[DFT-r2SCAN] nickel palladium boride (Ni2Pd16B3) (C2/m, No. 12), (001) surface: surface energy = 1.38 J/m^2
[DFT-r2SCAN] Co3NiIn6 intermetallic (Cm, No. 8): calculated VBM–CBM gap = 0.00 eV
[r2SCAN+rVV10] vanadium nickel antimonide (V3NiSb5) (C2/m, No. 12): atomic volume = 20.8 Å³/atom
[r2SCAN+U] dysprosium chromite (R3c, No. 161) (remark: 4f moments left out): maximum on-site magnetic moment = 2.37 Bohr magnetons, saturation magnetic polarisation Js = 0.00 T, energy of the lowest non-ferromagnetic order relative to the ferromagnetic state = -31 meV per magnetic atom [experiment: DyCrO3 (orthorhombic perovskite, Pnma): ordered moment = 9.6 μB (for Dy, neutron diffraction)]
[r2SCAN+U] BaMo2O4 (Fd-3m): ρ = 6.11 g/cm³, decomposition energy ΔEd (compound minus competing phases) = 104 meV atom⁻¹
[r2SCAN+U] nickel titanium molybdenum oxide (NiTiMoO6) (C2/c, No. 15) (remark: the magnetic order is undecided): maximum on-site magnetic moment = 1.69 Bohr magnetons, saturation magnetic polarisation Js = 0.22 T, energy of the lowest non-ferromagnetic order relative to the ferromagnetic state = 0.0 meV per magnetic atom
[r2SCAN+rVV10] S6Sb2Si (P-1, No. 2): ρ = 3.35 g/cm³, decomposition energy ΔEd (compound minus competing phases) = 46 meV atom⁻¹, E_coh = 3.59 eV per atom
[DFT-r2SCAN] Co2PdAuGe2 (Amm2): ΔHf = 0.01 eV per atom